compound & case & functional & remark & result \\
\hline
Y-doped polar orthorhombic HfO2 (Pca2₁) with Y on 6.25% of cation sites and charge-compensating vacancies on 1.56% of O sites & clamped to the polar phase's (001) plane at 0% biaxial strain, in its own lowest orientation, one quasi-random Hf30Y2O63 cell & r2SCAN+rVV10 & - & cell volume per cation 33.49 Å^3; σin-plane, mean (+ tensile, − compressive) 0.1 GPa \\
CH3CHCH* → CH3CCH* + H* on Rh(100) & - & optB88-vdW//rev-vdW-DF2 & not checked against measurements & reaction energy relative to isolated adsorbed species, without coadsorbate interactions -0.71 eV \\
Ru(CO)3* dissociation into Ru(CO)2* and CO* on the Al/Ru-terminated RuAl(110) surface & - & r2SCAN+rVV10//rev-vdW-DF2 & the same calculation in rev-vdW-DF2 missed its lab check; the slab's lower magnetic state isn't used & intrinsic activation energy of the surface step, from the adsorbed reactant 0.09 eV \\
InGaZnO4 in a low-density amorphous state at 5.24 g/cm³ & hydroxyl's O at interstitial H (charge +1) & LAK with a full core hole on r2SCAN geometries & such values missed their lab check; a learned potential made the glass; some sites aren't minima in HSE06; some sites include a lasting rearrangement of the glass & photon energy at which the O K-edge absorption cross-section rises to 0.25 Mb (mean of 36 sites, 1 eV broadening, calibrated on the experimental ZnO peak) 533.42 eV; O K-edge onset (σ = 0.25 Mb, 1 eV broadening, calibrated to expt. ZnO peak, min. of 36 sites) 532.70 eV; onset energy E_onset of the O K absorption edge at 0.25 Mb (largest of 36 site values, 1 eV broadening, calibrated against the measured ZnO peak) 534.27 eV; 1σ scatter of the O K-edge XAS onset over 36 sites 0.41 eV; ⟨E_onset⟩ of O K-edge XAS over the 5 sites bound to 1 Ga and 1 Zn (σ = 0.25 Mb, 1 eV smearing, energy scale set by the measured ZnO peak) 533.77 eV; mean O K-edge absorption onset over the 4 sites bonded to 2 In (cross-section threshold 0.25 Mb, 1 eV broadening, calibrated to the measured ZnO peak) 532.92 eV \\
indium phosphide (InP) & P-vacancy pair (P_In–V_In), charge 0, spin 1/2, about Cs symmetry, nucleus: P with 3 In at 2.51 to 2.53 Å, 3.92 Å from the atom with the most spin, mean of 2 alike & r2SCAN on HSE06 geometries & a lower, rearranged state exists & ∫(ρ↑ − ρ↓) dV over the atom's Voronoi cell 0.029 electrons \\
H-terminated Si(111) & reaction SnCl2(g) + H* → SnHCl2* (insertion in a surface bond) at a surface Si atom, 1.15 nm² cell & transition-state theory on r2SCAN+rVV10 & not checked against measurements & log10 reaction rate (s⁻¹ per free site, from the gas, 1 Torr, 400 °C) -6.3; log10 reaction rate (s⁻¹ per free site, from the gas, 1 Torr, 600 °C) -4.5; log10 reaction rate (s⁻¹ per free site, from the gas, 1 Torr, 800 °C) -3.3; log10 reaction rate (s⁻¹ per free site, from the gas, 1 Torr, 1000 °C) -2.5; log10 of the first-order rate constant in s⁻¹ for barrier crossing from the adsorbed state at 400 °C 1.7; log10 of the first-order rate constant in s⁻¹ for barrier crossing from the adsorbed state at 600 °C 4.1 \\
Re_i in amorphous W50Si20N30 & relaxed from the largest voids, mean over sites & r²SCAN & a learned potential made the glass & atoms-in-molecules (AIM) charge on Re in its relaxed site 0.08 e; Bader volume of Re at rest 16.0 Å^3; Re magmom, relaxed site 0 Bohr magnetons; nearest-neighbor distance of Re in the relaxed structure 2.06 Å \\
Ge(111), with one H on each top Ge atom & etch step (*Ge)GeHCl2 + H(g) → *Ge• + GeH2Cl2(g) (H• breaking the last Ge-Ge back bond), 1.25 nm² cell & HSE06-D3(BJ)//r2SCAN+rVV10 & not checked against measurements & reaction energy ΔE = E(separated products) − E(separated reactants), best site found -0.55 eV \\